Calculated properties

With rev-vdW-DF2, we obtain for CH3C(CH2)CH3 on the Al/Cu-terminated (101) facet of the θ phase of CuAl2 a shortest bond from adsorbate C to surface Al of 2.53 Å and a longest C-C bond length within the adsorbate of 1.49 Å.
Calculations on adsorbed CH3NCH on Al-terminated Ni2Al3(10-11) with rev-vdW-DF2 yield a shortest bond from adsorbate C to surface Al of 2.00 Å, a shortest bond from adsorbate N to surface Al of 1.95 Å, a C-H bond length within the adsorbate of 1.10 Å and a longest C-N bond length within the adsorbate of 1.50 Å.